Computed values

| Compound | Space group | Case | Method | Result |
|---|---|---|---|---|
| Co6Ti4ZrLu | I4/mmm, tetragonal | - | LDA | DOS near EF (about ±0.4 eV) 1.198 states/eV per atom; maximum spin magnetic moment on a single atom 0.000 μB |
| CuGe2As3 | Cm, monoclinic | - | SOGGA | DOS near EF (about ±0.4 eV) 0.141 states/eV per atom |
| In3Pd2NiCa6 | Cmmm, orthorhombic | - | r2SCAN | DOS near EF (about ±0.4 eV) 0.528 states/eV per atom; highest phonon frequency at q = 0 for the cell used in the calculation 210.2 1/cm; mixing energy relative to Ca2PdIn and Ca2NiIn in the P4/mmm structure 2.592 meV atom⁻¹ |
| SnAuZr6 | Pm-3, cubic | - | HSE06 | DOS near EF (about ±0.4 eV) 0.609 states/eV per atom |
| La3AsPSe | C2/c, monoclinic | - | r2SCAN | DOS near EF (about ±0.4 eV) 0.337 states/eV per atom; highest phonon frequency at q = 0 for the cell used in the calculation 243.2 1/cm; mixing energy relative to La3As2Se and La3P2Se in the Immm structure 1.608 meV atom⁻¹ |
| Ga2AlB6 | R-3m, rhombohedral | - | PBEsol | DOS near EF (about ±0.4 eV) 0.142 states/eV per atom; G_VRH 76.76 GPa; Hill-averaged Young's modulus 200.7 GPa; mixing energy relative to AlB2 and GaB2 in the P6/mmm structure 11.07 meV atom⁻¹; ν_VRH 0.307 |
| ScLaN2 | R3m, rhombohedral | - | PBEsol | DOS near EF (about ±0.4 eV) 0.229 states/eV per atom |
| Lu2Ba3O7 | I4/mmm, tetragonal | under biaxial strain of +2% in the (110) plane | SG4 | DOS near EF (about ±0.4 eV) 0.985 states/eV per atom; strain energy Es 6.829 meV atom⁻¹; mean in-plane normal stress in the tension-positive convention 3.268 GPa |
| Cu4CaBaSi4N2 | Cmmm, orthorhombic | - | LDA | DOS near EF (about ±0.4 eV) 0.304 states/eV per atom |
| In3Ni3Rh3ScY2 | Imm2, orthorhombic | - | HSE06 | DOS near EF (about ±0.4 eV) 0.448 states/eV per atom |
| Ta5TiN6 | Imm2 | - | HSE06 | DOS near EF (about ±0.4 eV) 0.104 states/eV per atom |
| TiV2Rh9 | P-3m1 | - | HSE06 | DOS near EF (about ±0.4 eV) 0.424 states/eV per atom; highest phonon frequency at q = 0 for the cell used in the calculation 285.8 1/cm; mixing energy relative to TiRh3 and VRh3 in the Pm-3m structure -8.636 meV atom⁻¹ |
| Bi3Ba2 | C2/m, monoclinic | - | PBEsol | DOS near EF (about ±0.4 eV) 0.438 states/eV per atom; highest phonon frequency at q = 0 for the cell used in the calculation 109.5 1/cm |
| ScGe | P2_1/m, monoclinic | - | HSE06 | DOS near EF (about ±0.4 eV) 0.387 states/eV per atom; highest phonon frequency at q = 0 for the cell used in the calculation 272.7 1/cm |
| Y2MnRe3Al4C2 | Fmmm | - | vdW-DF-cx | DOS near EF (about ±0.4 eV) 0.554 states/eV per atom; spin polarisation near the Fermi level -2.73 %; maximum spin magnetic moment on a single atom 1.595 μB |
| Zn4Cu6VTa | I4/mmm, tetragonal | - | r2SCAN | DOS near EF (about ±0.4 eV) 0.473 states/eV per atom |
| NbTa2S6 | Cm, monoclinic | - | r²SCAN+D3(BJ)-ATM+SOC | DOS near EF (about ±0.4 eV) 0.627 states/eV per atom |
| Al2Sn2Se3S | Fmm2 | - | LDA | DOS near EF (about ±0.4 eV) 0.264 states/eV per atom |
| ZrHf3Y4As4 | C2/m, monoclinic | - | MS-PBEl | DOS near EF (about ±0.4 eV) 0.819 states/eV per atom |
| ScBa2AsS6 | Fm-3m, cubic | - | PBEsol | DOS near EF (about ±0.4 eV) 0.579 states/eV per atom; G_VRH 34.59 GPa; Hill-averaged Young's modulus 87.15 GPa; C11 121.1 GPa; C12 30.12 GPa; C44 28.77 GPa |
| Mo2ReNbSe8 | Pmm2, orthorhombic | under biaxial strain of -1.5% in the (010) plane | rVV10 | DOS near EF (about ±0.4 eV) 0.479 states/eV per atom; strain energy Es 5.137 meV atom⁻¹; mean in-plane normal stress in the tension-positive convention -2.511 GPa |
| TaZrSi | P4/nmm, tetragonal | - | r²SCAN-L | DOS near EF (about ±0.4 eV) 0.421 states/eV per atom |
| Ni9Ga2Ge | P-3m1 | - | PBEsol+SOC | DOS near EF (about ±0.4 eV) 0.986 states/eV per atom; maximum spin magnetic moment on a single atom 0.195 μB; maximum absolute site-resolved orbital moment m_orb 0.014 μB |
| PtNb3Ta | Cm, monoclinic | - | r2SCAN | DOS near EF (about ±0.4 eV) 0.792 states/eV per atom; highest phonon frequency at q = 0 for the cell used in the calculation 246.9 1/cm; mixing energy relative to Ta4Pt and Nb4Pt in the I4/m structure -0.268 meV atom⁻¹ |